Compound  Symmetry  Method  N(E) within ~0.4 eV of EF [states/eV per atom]  Voigt–Reuss–Hill shear modulus [GPa]  Hill-averaged Young's modulus [GPa]  Maximum phonon frequency at Γ (simulation cell) [cm-1]  ΔH_mix relative to Pt₂Si (I4/mmm) and Pd₂Si (I4/mmm) [meV/atom]  νH
Pd₅Pt₃Si₄  No. 121  DFT-HSE06  0.267  63.83  172.5  410.4  -17.51  0.351